Computed values

r2SCAN+U predicts that Sr2CoSe3O9 [P-1, no. 2] has a hole mass (at 20° from b) of 11 m_e and a hole mass (at 14° from [011]) of 25 m_e.
r2SCAN+rVV10 gives SrAl2SnS6 [C2/c] a gap slope with pressure of 22.7 meV/GPa, a calculated gap slope with log volume of -1.27 eV, a calculated least direct gap slope with log volume of -0.76 eV and a hydrostatic bulk modulus of 56.1 GPa.
DFT-r2SCAN gives Zn2Cu4Y3 [C2/m, no. 12] a field gradient Vzz (Zn) of 7.94 ×10²¹ V/m², a field gradient's asymmetry (Zn) of 0.03, a quadrupole coupling size (Zn) of 23.4 MHz and a highest NQR line (Zn) of 7.02 MHz.
DFT-r2SCAN gives delta-Ni3Nb an interband ε2 (0.5 eV) of 39, an interband ε2 (0.75 eV) of 34, an interband ε2 (1 eV) of 32, an interband ε2 (1.25 eV) of 36, an interband ε2 (1.5 eV) of 35 and an interband ε2 (2 eV) of 34.
DFT-r2SCAN predicts that Mo2Ir3Zn [P4/mmm] has a states at the Fermi level per eV per atom of its element (Mo 4d) of 0.62, a states at the Fermi level per eV per atom of its element (Ir 5d) of 0.45 and a states at the Fermi level per eV per atom of its element (Zn 3d) of 0.016.
DFT-r2SCAN predicts that SnGa4Pd3Ba2 [P-4m2, no. 115] has an electrons per atom (filled shells, Ga 4p) of 2.2, a band centre from the Fermi level (filled shells, Ga 4p) of -2.70 eV, an electrons per atom (filled shells, Sn 5s) of 1.3, a band centre from the Fermi level (filled shells, Sn 5s) of -7.62 eV, an electrons per atom (filled shells, Sn 5p) of 2.8 and a band centre from the Fermi level (filled shells, Sn 5p) of -3.31 eV.
DFT-r2SCAN gives ScAcO2S [P4mm, no. 99] a mean Bader basin volume (Sc) of 9.7 Å³, a mean Bader basin volume (Ac) of 22.4 Å³, a mean Bader basin volume (O) of 15.7 Å³ and a mean Bader basin volume (S) of 32.8 Å³.
DFT-r2SCAN gives Eu2GeOsO8 [C2, no. 5] a magnetisation of 1.07 T and a spin polarisation at Fermi level of 100 %.
DFT-r2SCAN gives IrZr6N [P-1, no. 2] (remark: metallic, and in good metals electrons carry most of the heat) a bulk over shear modulus of 2.06, a longitudinal sound speed of 5.09 km/s, a transverse sound speed of 2.77 km/s, a mean sound speed of 3.09 km/s, a Debye temperature of 342 K and a minimum lattice thermal conductivity of 0.82 W/(m K).
r2SCAN+rVV10 predicts that Zr2CI2 [P-3m1, no. 164] has a calculated band gap of 0.00 eV.
DFT-HSE06 gives AuAgK2H6 [I4/mmm, no. 139] a calculated band gap of 2.26 eV.
DFT-r2SCAN predicts that Ir2Cu3Zn4 [C2/m] has an elastic constant (C11) of 259 GPa, an elastic constant (C12) of 158 GPa, an elastic constant (C13) of 113 GPa, an elastic constant (C22) of 227 GPa, an elastic constant (C23) of 138 GPa and an elastic constant (C33) of 260 GPa.